DFT results

Compound, Case, Functional, Remark, Result
hydroxylated (-111) face of monoclinic-phase HfO2 bearing 2.3 terminal and 2.3 bridging OH groups per square nanometer, "Hf atom (in C9H16HfN2; bonded to 2 N and 6 C, and to 2 O of the surface) of the adsorbed product of the step O-Hf(C5H5)(NMe2)2* + O → O-Hf(C5H5)(NMe2)(NMeCH2)* + OH (earlier: HfCp(NMe2)3 binds at O-H and loses NMe2 as HNMe2), at a coverage of 0.76/nm²", r2SCAN+rVV10, the product may have lower forms, shortest Hf–N bond length 2.23 Å; longest Hf–N bond length 2.30 Å; shortest Hf–C bond length 2.51 Å; longest Hf–C bond length 2.58 Å; shortest Hf–O bond length to the surface 1.96 Å; d_max(Hf–O_surf) 2.21 Å
uncovered (111) face of rhodium, "Hf atom (bonded to 3 N, H and C, and to 3 Rh of the surface) of intact adsorbed HfCp(NMe2)3, at a coverage of 1.01/nm²", r2SCAN+rVV10, "partly dissociated, with a bond stretched by over 18%", shortest Hf–N bond length 2.09 Å; longest Hf–N bond length 2.13 Å; Hf–H bond length 2.13 Å; Hf–C bond length 2.54 Å; shortest Hf–Rh bond length to the surface 2.62 Å; d_max(Hf–Rh_surf) 2.82 Å